Compound & Symmetry & Case & Method & Remark & Result & expt. \\
\hline
MgScGaO4 & R3m & +4.5% uniaxial strain along [0001] & PBE & - & electron effective mass m* 0.40 mₑ & - \\
InGaSb2 & No. 156 & - & B3PW91 & doubtful: the run may have ended in a false, metastable or unconverged electronic or spin state & theoretical band-gap energy 0.51 eV & Ga0.5In0.5Sb (alloy, F-43m): band gap 0.43 eV \\